Computed values

When the reaction Ni(CH2CHCH2)* → Ni(CH2CCH2)* + H* on Ni-terminated δ-Ni2Si(100) (axes b < a < c) is calculated with harmonic transition-state theory on optB88-vdW//rev-vdW-DF2 (remark: the same calculation in rev-vdW-DF2 missed its lab check on barriers; the barrier may be too low, as DFT didn't follow the whole path), the log₁₀ of the forward rate constant kf (s⁻¹) at 200 °C is 4.0, the log₁₀ of the forward rate constant kf (s⁻¹) at 300 °C is 5.6, the log₁₀ of the forward rate constant kf (s⁻¹) at 400 °C is 6.8 and the log10 of the reverse reaction rate per site in s⁻¹ at unit coverages and 300 °C is 10.7. When the P–Zr pair (neutral atoms, isolated) (lowest electronic state found, relative to the separate atoms) is calculated with scalar-relativistic r2SCAN (remark: not checked against measurements; r2SCAN's free Zr atom has a configuration that isn't the lowest in CCSD(T)), the E_int at R = 1.5 Å is 10.76 eV, the E_int at R = 1.6 Å is 5.570 eV, the E_int at R = 1.8 Å is -0.731 eV and the E_int at R = 2 Å is -3.231 eV. We ran r²SCAN on an O atom (bonded to 4 In; 2.84 Å from the defect) at interstitial H (charge -1; as a hydroxyl; nearest metals In at 2.6 Å, In at 2.7 Å, In at 2.8 Å, In at 2.8 Å and In at 3.1 Å) in In₂O₃ in the amorphous phase (remark: not checked against measurements; a learned potential made the glass; it may ionize in a larger cell; metals trap two of the electrons, and in HSE06 such forms are almost never as stable as charge +1; includes a lasting rearrangement of the glass; without the cell's charged background, about 0.2 eV higher per unit of positive charge; with the core hole its sign may differ) and found that its initial-state O 1s core-level binding energy shift relative to the O average in the defect-free film is 0.53 eV and its defect-induced initial-state shift in the O 1s binding energy of the same atom is 0.29 eV. We ran optB86b-vdW on r2SCAN geometries on vacancy-mediated Ru diffusion in Ta (Im3̄m, cubic) (on Ta's site, paired with a vacancy of Ta) (remark: the same calculation in r2SCAN missed its lab check on differences between solutes) and found that its intrinsic diffusion activation energy (equilibrium vacancies) is 4.75 eV and its extrinsic diffusion activation energy (fixed vacancy concentration) is 1.57 eV. We ran HSE06 on r2SCAN geometries on an O atom (bonded to 2 In, 1 Ga and 1 Zn at 2.03 to 2.13 Å) in a-InGaZnO (In:Ga:Zn = 2:2:1) (defect-free, quenched sample 6) (remark: such values missed their lab check; a learned potential made the glass; the sign means little, as η is near 1) and found that its nuclear quadrupole coupling constant C_Q of ¹⁷O is -2.55 MHz. When the Na–Hg pair (neutral atoms, isolated) (lowest electronic state found, classical scattering by the repulsive part of the potential, by centre-of-mass energy) is calculated with scalar-relativistic Hartree-Fock (remark: not checked against measurements), the momentum-transfer cross section at 100 eV is 3.94 Å², the momentum-transfer cross section at 300 eV is 2.34 Å², the momentum-transfer cross section at 1000 eV is 1.19 Å² and the momentum-transfer cross section at 3000 eV is 0.593 Å². When COOH* → COH* + O* on Ru(0001) is calculated with harmonic transition-state theory on r2SCAN+rVV10//rev-vdW-DF2 (remark: the same calculation in rev-vdW-DF2 missed its lab check on barriers), the log₁₀ of the forward rate constant kf (s⁻¹) at 200 °C is 0.3, the log₁₀ of the forward rate constant kf (s⁻¹) at 300 °C is 2.5, the log₁₀ of the forward rate constant kf (s⁻¹) at 400 °C is 4.1 and the log10 of the reverse reaction rate per site in s⁻¹ at unit coverages and 300 °C is -5.9. When Ge-H bond cleavage in Ge(SiH₃)₂F-H (SiGe cluster model) by aqueous HF (3 further explicit waters, etchant at 1 mol/L, associative path) is calculated with PBE0-D3(BJ)/SMD//B3LYP-D4 (remark: this method missed its lab check), the Gibbs energy change ΔG for forming the prereaction complex from the separated reactants at 25 °C is 29.7 kJ/mol, the free energy ΔG of the reaction intermediate referenced to infinitely separated reactants (adduct, 25 °C) is 42.5 kJ/mol, the Gibbs free energy ΔG at 25 °C of the second transition state, in which the Ge–H bond breaks and hydrogen is transferred, referenced to infinitely separated reactants is 115.3 kJ/mol and the Gibbs free energy change from the separated reactants to the product complex at 25 °C is 15.1 kJ/mol. We ran B2GP-PLYP-D3(BJ)//ωB97X-D3(BJ) on the appearance of O⁺ from gaseous N₂O under electron impact (co-products: N₂ + 2 e⁻) (parent molecule: nitrous oxide) (remark: this method's mean absolute error is over its lab check's limit) and found that its thermochemical onset at 0 K is 15.35 eV. When a surface O atom (bonded to Ir, and to Mo of the adsorbate; 0.8 Å above the adsorbate-free surface's top heavy atom) beside intact adsorbed MoF6 on Ir(111) slab with a p(2×2) array of O adatoms in threefold fcc positions (¼ monolayer) (coverage 0.98 per nm²) is calculated with r2SCAN+rVV10 (remark: partly dissociated, with a bond stretched by over 18%; a bond of the surface opens), the O–Ir bond length is 1.99 Å and the bond length between surface O and adsorbate Mo is 1.77 Å. When the reaction Si-N + H2O → Si-OH + H-N of one molecule with one Si-N bond in amorphous SiBCN with 8% H (modelled as Si28B24N54C8H10) (lowest found in a search over such bonds) is calculated with r2SCAN+rVV10 (remark: this method missed its lab check on reaction energies; the glass is a bond-switching model; this glass's gap and easiest reactions may be those of defects), the product-state energy with the free molecule plus empty glass as the zero of energy (negative = more stable) is -3.25 eV. When an O atom (bonded to 2 Ga and 1 Zn at 1.86 to 1.96 Å) in low-density a-InGaZnO₄ model with ρ = 5.24 g·cm⁻³ (defect-free, quenched sample 8) is calculated with HSE06 on r2SCAN geometries (remark: such values missed their lab check; a learned potential made the glass), the nuclear quadrupole coupling constant C_Q of ¹⁷O is 5.13 MHz. We ran LAK on r2SCAN geometries on an O atom (bonded to 3 In and 1 Ga; 3.81 Å from the defect) at interstitial H (charge -1; as H on metal; nearest metals Zn at 1.7 Å, In at 1.9 Å, Zn at 2.7 Å, Ga at 2.9 Å and Zn at 3.4 Å) in a-InGaZnO (In:Ga:Zn = 1:1:2) (remark: such values missed their lab check; a learned potential made the glass; usually not the lowest form at this charge; includes a lasting rearrangement of the glass; the sign means little, as η is near 1) and found that its nuclear quadrupole coupling constant C_Q of ¹⁷O is -1.47 MHz. We ran optB88-vdW//rev-vdW-DF2 on the reaction HCN* → CN* + H* on Si-terminated hexagonal MoSi2(10-11) (remark: the same calculation in rev-vdW-DF2 missed its lab check; the surface itself rearranges; no saddle, as the path falls straight to the products) and found that its activation energy along the proposed path, from the adsorbed reactant is 1.34 eV and its energy of the highest point on the proposed path relative to the gas-phase reactant is -0.70 eV. When a Zn atom (bonded to 4 O; 3.97 Å from the defect) at interstitial H (charge -1; as H on metal; nearest metals Zn at 1.7 Å, In at 2.0 Å, In at 2.6 Å, Zn at 3.0 Å and Ga at 3.1 Å) in a-InGaZnO (In:Ga:Zn = 1:2:1) is calculated with LAK on r2SCAN geometries (remark: such values missed their lab check; a learned potential made the glass; usually not the lowest form at this charge; the sign means little, as η is near 1), the nuclear quadrupole coupling constant C_Q of ⁶⁷Zn is 18.4 MHz. We ran transition-state theory on optB88-vdW//r2SCAN+rVV10 on the reaction C4H9* + H2 → C4H10 + H* at a full inhibitor layer of butanethiol (bound by BuSH → C4H9* + S* + ½ H2; 2.7 per nm²) on clean (110) facet of W (1.48 nm² cell, gas at 10 Pa) (remark: r2SCAN+rVV10 missed its lab check on layers' densities and losses; a higher saddle may lie on the way; the loss may only thin the layer) and found that its common logarithm of the net per-site reaction rate in s⁻¹ at 150 °C, competition from other reactions ignored is 0.3, its common logarithm of the net per-site reaction rate in s⁻¹ at 250 °C, competition from other reactions ignored is 1.7, its common logarithm of the net per-site reaction rate in s⁻¹ at 350 °C, competition from other reactions ignored is 1.9 and its common logarithm of the net per-site reaction rate in s⁻¹ at 450 °C, competition from other reactions ignored is 2.1. When hydroxylated rutile SnO2(110), with 4.7 terminal OH and 4.7 bridging OH per nm², after adsorbing 3.1 HCl per nm² (1.29 nm² cell) is calculated with r2SCAN+rVV10 (remark: sensitive to the slab's thickness), the average Bader charge before modification on lifted surface O bonded to 1 added H is -1.24 e and the mean Bader charge after the modification, lifted surface O bonded to 1 H of the added atoms is -1.19 e. We ran r2SCAN+rVV10 on the reaction Si-O + HF → Si-F + H-O of one molecule with one Si-O bond in amorphous organosilicate dielectric (SiCOH) with a CH₂ bridge fraction of 0.25 (model composition Si₃₂C₁₆O₄₈H₃₂) (at one 1.63 Å bond picked for a low transition state, with the attacked Si bonded to 3 O and 1 C, and the leaving O to 2 Si at an angle of 138° to the bond) (remark: the glass is a bond-switching model; the highest of 2 saddles) and found that its ZPE(TS) − ZPE(free gas) − ZPE(empty glass) is 0.00 eV. When interstitial Fe in 4H-SiC (P63mc) (net spin 2 μB at charge +2 and 3 μB at charge +1, in a metastable form at charge +2) is calculated with HSE (remark: a lower electronic state was found; such values missed their lab check), the emission FWHM at 0 K for electron capture in charge state +2 is 0.39 eV. When rutile TiO2 with 1 Mg for Ti and 2 interstitial H in 16 formula units (lowest arrangement found, stress-free, space group P1, the ideal rutile cell's axes a ≤ b) is calculated with GGA-PBEsol (remark: not checked against measurements; the rutile cell can't hold a distortion that may lower it; functionals disagree on whether it's polar; the cell is polar, so this may be a frozen ferroelectric's response; undoped rutile TiO2 comes out much too soft; includes local shifts around the defects), the formal-charge ionic polarization is 1.4 μC/cm2. We ran r2SCAN+rVV10 on monoclinic (P21/c) ZrO2 (clamped to the polar phase's (111) plane at +3% biaxial strain, in its own lowest orientation) and found that its effective CN of Zr is 6.7, its mean bond length around Zr is 2.146 Å, its effective CN of O is 3.4 and its mean bond length around O is 2.143 Å. When a Si dangling bond (backed by three O) near the interface of SiO2 on Si(001) under 1.5% biaxial compression (3.3 Å into the amorphous SiO2 from interface 2) is calculated with HSE (remark: one site in one model; shallow levels aren't counted), the charge state of lowest formation energy over the whole Si band gap is 0.00 e. We ran harmonic transition-state theory on optB88-vdW//rev-vdW-DF2 on the decomposition of surface-bound C₂H₄ to 2 surface-bound CH₂ fragments on the Ni(111) facet (remark: the same calculation in rev-vdW-DF2 missed its lab check on barriers) and found that its log₁₀ of the forward rate constant kf (s⁻¹) at 200 °C is 2.9, its log₁₀ of the forward rate constant kf (s⁻¹) at 300 °C is 4.6, its log₁₀ of the forward rate constant kf (s⁻¹) at 400 °C is 5.9, its log10 of the reverse reaction rate per site in s⁻¹ at unit coverages and 300 °C is 7.7 and its log₁₀ of the surface reaction probability per collision from the gas phase at 300 °C is -3.1. We ran r2SCAN+rVV10 on dicobalt hexacarbonyl tert-butylacetylene adsorbed on bare α-Al2O3(0001) (coverage 0.73 per nm², intact) (remark: a bond of the surface opens) and found that its shortest bond from adsorbate Co to surface Al is 2.68 Å, its shortest bond from adsorbate C to surface Al is 2.16 Å, its shortest bond from adsorbate O to surface Al is 1.95 Å, its shortest bond from adsorbate C to surface O is 1.36 Å, its largest Co-C bond length change upon adsorption is 0.169 Å and its largest C-O bond length change upon adsorption is 0.102 Å.